| formula | system | theory | remark | quadrupole coupling C_Q of ⁷¹Ga [MHz] | field-gradient asymmetry η |
|---|---|---|---|---|---|
| a-InGaZnO₄ (cooling rate 3 K/ps) | Ga atom (bonded to 4 O; 3.81 Å from the defect) at an O vacancy (charge 0; the missing O was bonded to 2 In and 1 Ga; nearest metals Ga at 1.5 Å, In at 1.8 Å, In at 2.4 Å, Zn at 3.2 Å and Zn at 3.2 Å) | r²SCAN | such values missed their lab check; a learned potential made the glass | 22.8 | 0.58 |